Computed values

When the gas-phase dissociative electron attachment e⁻ + GeMe3(NEt2) → GeMe2(NEt2)⁻ + CH3 is calculated with r2SCAN-D4//ωB97X-D3(BJ) (remark: not checked against measurements), the 0 K thermochemical limit for the reaction is 1.74 eV.